Formula, Symmetry, System, Method, Result
hexagonal BaAuP, P63/mmc, -, HSEsol, D_calc 8.16 g/cm^3; formation energy ΔE_cp relative to the most competing phases -91 meV/atom
monoclinic Fe11O16, Cm, -, r²SCAN+U, D_calc 4.79 g/cm^3; formation energy ΔE_cp relative to the most competing phases 85 meV/atom
triclinic CdGaAsO, P1, -, r²SCAN+rVV10, D_calc 6.18 g/cm^3; formation energy ΔE_cp relative to the most competing phases 86 meV/atom; cohesive energy of the solid 3.51 eV/atom; DOS at the Fermi level 0.01 per eV per atom
tetragonal Co4Ni7PdH, P4/mmm, -, r2SCAN meta-GGA, D_calc 9.34 g/cm^3; formation energy ΔE_cp relative to the most competing phases 57 meV/atom; cohesive energy of the solid 4.43 eV/atom; DOS at the Fermi level 0.79 per eV per atom
triclinic GaMoTe2, P-1, -, r²SCAN+rVV10, D_calc 7.08 g/cm^3; formation energy ΔE_cp relative to the most competing phases 240 meV/atom; cohesive energy of the solid 3.61 eV/atom; DOS at the Fermi level 0.27 per eV per atom
tetragonal Ba2PdMoTe4, P42/mcm, -, r2SCAN meta-GGA, D_calc 6.21 g/cm^3; formation energy ΔE_cp relative to the most competing phases 323 meV/atom; cohesive energy of the solid 3.77 eV/atom; DOS at the Fermi level 0.40 per eV per atom
triclinic Mg3PtO5, P-1, no spin, r2SCAN meta-GGA, D_calc 6.02 g/cm^3; cohesive energy of the solid 4.98 eV/atom
orthorhombic Zr2GeO2, Pmma, -, r2SCAN meta-GGA, D_calc 5.83 g/cm^3; formation energy ΔE_cp relative to the most competing phases 59 meV/atom; cohesive energy of the solid 6.72 eV/atom; DOS at the Fermi level 0.19 per eV per atom
BiMg2Fe3O9, P6322, -, r²SCAN+U, D_calc 5.55 g/cm^3; formation energy ΔE_cp relative to the most competing phases 31 meV/atom
tetragonal LuFeCuGe2, I-4m2, -, GGA-PBEsol, D_calc 9.32 g/cm^3; formation energy ΔE_cp relative to the most competing phases 94 meV/atom; DOS at the Fermi level 0.54 per eV per atom
hexagonal Zr2TeBr2, P63/mmc, -, r²SCAN+D4, D_calc 6.18 g/cm^3; formation energy ΔE_cp relative to the most competing phases 26 meV/atom; DOS at the Fermi level 0.08 per eV per atom
monoclinic CoV2O5, C2/c, -, r²SCAN+U, D_calc 4.14 g/cm^3; formation energy ΔE_cp relative to the most competing phases 37 meV/atom